DFT results

With r²SCAN, we obtain for LaScNiP₂ in P6₃mc, hexagonal a density of 5.31 g/cm³, an energy above competing phases of 7 meV/atom, a cohesive energy of 5.37 eV/atom and a states at Fermi level of 0.03 per eV per atom.

With r²SCAN, we obtain for K₂HgO₂ in I4/mmm, tetragonal a density of 4.87 g/cm³, an energy above competing phases of -224 meV/atom and a cohesive energy of 2.77 eV/atom.

With r2SCAN+rVV10, we obtain for Ag₈Hg₁₆In₇ZrSe₃₂ in P1, triclinic a density of 6.87 g/cm³, an energy above competing phases of 54 meV/atom, a cohesive energy of 2.68 eV/atom and a states at Fermi level of 0.05 per eV per atom.

With r²SCAN, we obtain for Au4BiP10 in R3m a density of 7.07 g/cm³, an energy above competing phases of 24 meV/atom, a cohesive energy of 3.41 eV/atom and a states at Fermi level of 0.21 per eV per atom.

With r²SCAN, we obtain for Hf₂TcGa₂ in P4/mbm, tetragonal a density of 11.55 g/cm³, an energy above competing phases of -4 meV/atom, a cohesive energy of 5.51 eV/atom and a states at Fermi level of 0.30 per eV per atom.

With r²SCAN, we obtain for Ta₇Nb₈C₁₆Bi in P1̄, triclinic a density of 10.87 g/cm³, an energy above competing phases of 214 meV/atom, a cohesive energy of 7.65 eV/atom and a states at Fermi level of 0.30 per eV per atom.

With r2SCAN+U, we obtain for Sr₁₅Ni₁₆TaO₄₈ in P1, triclinic a density of 5.46 g/cm³ and an energy above competing phases of 68 meV/atom.

Calculations on Ca₇MgNb₈F₄₈ in P1̄, triclinic with r²SCAN yield a density of 2.97 g/cm³, an energy above competing phases of 31 meV/atom and a cohesive energy of 5.32 eV/atom.

In experiments on Ge5As2Te8 (P-3m1), the density is 6.2 g/cm³ (trigonal, direct measurement). Calculations on Ge₅As₂Te₈ in P3̄m1, trigonal with r2SCAN+D4 yield a density of 6.30 g/cm³ and an energy above competing phases of 46 meV/atom.

With r²SCAN, we obtain for VW in Cmmm, orthorhombic a density of 13.36 g/cm³, an energy above competing phases of 14 meV/atom, a cohesive energy of 6.39 eV/atom and a states at Fermi level of 0.94 per eV per atom.

When La3B2N4 (Immm) is measured, the density is 6.42 g/cm³ (orthorhombic, calculated from X-ray cell, X-ray diffraction). Calculations on La3B2N4 in Immm with r2SCAN+rVV10 yield a density of 6.46 g/cm³, an energy above competing phases of -19 meV/atom, a cohesive energy of 6.52 eV/atom and a states at Fermi level of 0.12 per eV per atom.

Calculations on Mg₈MnIn₇F₄₀ in C2, monoclinic with r²SCAN yield a density of 4.16 g/cm³, an energy above competing phases of 26 meV/atom and a cohesive energy of 4.45 eV/atom.

With r2SCAN+rVV10, we obtain for CaLa₂In₃ in P3̄m1, trigonal a density of 6.16 g/cm³, an energy above competing phases of 14 meV/atom, a cohesive energy of 3.73 eV/atom and a states at Fermi level of 0.56 per eV per atom.

Calculations on Zr₅C₃N₂ in R3̄m, rhombohedral with r²SCAN yield a density of 6.81 g/cm³, an energy above competing phases of 8 meV/atom, a cohesive energy of 7.51 eV/atom and a states at Fermi level of 0.21 per eV per atom.

Experiment gives ScS (Fm-3m) a density of 3.59 g/cm³ (pycnometry). Calculations on scandium monosulphide in P6₃/mmc, hexagonal with r²SCAN yield a density of 3.60 g/cm³, an energy above competing phases of -54 meV/atom, a cohesive energy of 5.61 eV/atom and a states at Fermi level of 0.39 per eV per atom.

With PBEsol, we obtain for TaFeGe in Pnma, orthorhombic a density of 12.46 g/cm³, an energy above competing phases of -46 meV/atom and a states at Fermi level of 0.82 per eV per atom.

With r2SCAN+rVV10, we obtain for RaSr₃Zr₄O₁₂ in I4mm, tetragonal a density of 6.07 g/cm³, an energy above competing phases of 37 meV/atom and a cohesive energy of 6.88 eV/atom.

With r²SCAN, we obtain for CoBe₃ in Fm3̄m, cubic a density of 4.35 g/cm³, an energy above competing phases of 86 meV/atom, a cohesive energy of 4.17 eV/atom and a states at Fermi level of 0.41 per eV per atom.

With r2SCANh, we obtain for Sr₁₆AlGe₇O₃₂ in P1, triclinic a density of 4.89 g/cm³ and an energy above competing phases of 14 meV/atom.

With r²SCAN, we obtain for Cu₄TiTe₄ in I4̄2m, tetragonal a density of 6.31 g/cm³, an energy above competing phases of 0 meV/atom and a cohesive energy of 3.61 eV/atom.

Calculations on Gd₈Lu₇VO₂₄ in P1̄, triclinic with r²SCAN yield a density of 9.00 g/cm³, an energy above competing phases of 53 meV/atom and a cohesive energy of 7.05 eV/atom.

With r²SCAN, we obtain for Ti₂ON₂ in P1, triclinic a density of 4.43 g/cm³, an energy above competing phases of 59 meV/atom and a cohesive energy of 6.49 eV/atom.

Calculations on YSb₃Se₆ in P2₁/m, monoclinic with r2SCAN+rVV10 yield a density of 5.73 g/cm³, an energy above competing phases of 46 meV/atom and a cohesive energy of 3.61 eV/atom.

Experiment gives Li2PbGeS4 (I-42m) a density of 4.244 g/cm³ (tetragonal, 173 K, calculated from X-ray cell). Calculations on Li₂PbGeS₄ in I4̄2m, tetragonal with r2SCAN+rVV10 yield a density of 4.25 g/cm³, an energy above competing phases of -20 meV/atom and a cohesive energy of 3.80 eV/atom.

With r²SCAN, we obtain for Sc3IrO6 in R-3 a density of 5.99 g/cm³, an energy above competing phases of 74 meV/atom and a cohesive energy of 6.66 eV/atom.

Calculations on Mg₂SeS in P4̄m2, tetragonal with r²SCAN yield a density of 2.71 g/cm³, an energy above competing phases of 26 meV/atom and a cohesive energy of 3.77 eV/atom.

Calculations on Tm₃UPt₁₂ in P4/mmm, tetragonal with r²SCAN yield a density of 18.90 g/cm³, an energy above competing phases of 1 meV/atom and a states at Fermi level of 0.67 per eV per atom.

With PBEsol, we obtain for Ta₅Au in Cmmm, orthorhombic a density of 17.49 g/cm³, an energy above competing phases of 49 meV/atom and a states at Fermi level of 0.90 per eV per atom.

Measurements on ZrMo2O8 (monoclinic, C2/c) find a density of 4.771 g/cm³ (powder, X-ray density, X-ray diffraction). With r2SCAN+rVV10, we obtain for trigonal zirconium(IV) molybdate in P3̄1c, trigonal a density of 4.05 g/cm³, an energy above competing phases of 29 meV/atom and a cohesive energy of 6.24 eV/atom.

Calculations on NpNiIr in Imma, orthorhombic with r²SCAN yield a density of 16.29 g/cm³, an energy above competing phases of -22 meV/atom, a cohesive energy of 5.96 eV/atom and a states at Fermi level of 1.18 per eV per atom.

Calculations on Mg₂ZrRh₃ in P3̄m1, trigonal with r²SCAN yield a density of 7.90 g/cm³, an energy above competing phases of -2 meV/atom, a cohesive energy of 5.00 eV/atom and a states at Fermi level of 0.30 per eV per atom.

With vdW-DF-cx, we obtain for Ba2RhZn in P63/mmc a density of 5.35 g/cm³, an energy above competing phases of -37 meV/atom and a states at Fermi level of 1.16 per eV per atom.